First-principles data

amorphous InGaZnO4 of low density (5.24 g/cm³), Ga atom (neighbours O at 1.84, 1.87, 1.88 and 1.94 Å; nearest metal Zn at 3.05 Å; 3.89 Å from the defect) at an O vacancy (charge +1; the missing O was bonded to 2 Ga and 1 Zn; nearest metals Ga at 1.8 Å, Ga at 1.8 Å, Zn at 2.1 Å, Zn at 2.9 Å and Zn at 3.6 Å) by LAK on r²SCAN geometries (remark: a learned potential made the glass; the structure isn't a minimum in HSE06; this form is never the stable one in HSE06) -> spin-up minus spin-down s-electron count in the atomic PAW sphere 0.004 electrons, np↑ − np↓ within the atomic PAW sphere 0.004 electrons, d-orbital spin population in the atom's PAW sphere 0.001 electrons